Simulation summary

Formula; Case; Method; Remark; C–Cl distance between the reacting atoms in the transition state [Å]; Mo–O distance between the reacting atoms in the transition state [Å]; C–O distance between the reacting atoms in the transition state [Å]; Mo–Cl distance between the reacting atoms in the transition state [Å]
a-HfO2 (6.7 OH/nm²); "reaction O-[C6H11]* + MoCl5 → O-MoCl4* + [C6H11]Cl at a full inhibitor layer of 3-hexyne (bound by hexyne + H* → C6H11*; 2.5 per nm²), 1.19 nm² surface unit cell"; r2SCAN+rVV10; "an unconfirmed saddle; one patch of a glass that a learned potential made"; 3.20; 1.84; 2.34; 2.34